First-principles data

[HSE] Cu4Ag3In3Sn2 (space group R3m): density of states within about 0.4 eV of the Fermi energy = 0.284 states/eV per atom